Calculations on InAl2Sn in Fm-3m with r²SCAN (remark: doubtful) yield a mean density of states in a window of roughly ±0.2 eV centred on E_F of 0.419 states/eV per atom and an average Fermi velocity of 13.16 10⁵ m/s.
Calculations on pyrite-type platinum dinitride (ε_[001] = -0.75%, uniaxial) with HSE yield a computed direct band gap of 2.677 eV.
With HSE, we obtain for CoNiGa2 in P4/mmm a volume per atom of 12.2 Å^3/atom.
Calculations on selenium oxydifluoride (SeOF2) in P2_1/m (pressure: 2 GPa) with sX-LDA yield a computed direct band gap of 5.360 eV.
Calculations on B4PAs2Sb in Pmm2 with GGA-PBEsol yield a polycrystalline longitudinal elastic wave velocity v_l of 7.602 km/s, a v_t (polycrystal) of 4.827 km/s and an elastic Debye temperature θ_D of 654.6 K.
With PET-OMat-S (machine-learned potential), we obtain for Ga2AsSb in Cm (+3% uniaxial strain along [100], other dimensions held) an elastic strain energy of 7.515 meV/atom and an axial stress under uniaxial loading (tensile positive) of 2.905 GPa.
With GGA-PBEsol, we obtain for BaAlGaB2O7 in R3 (ε_[11-20] = +1.2%, uniaxial) an elastic strain energy of 0.795 meV/atom and an axial stress under uniaxial loading (tensile positive) of 1.430 GPa.
With vdW-DF3-opt1, we obtain for ordered BaI0.5Cl1.5 in Cm a computed direct band gap of 4.121 eV.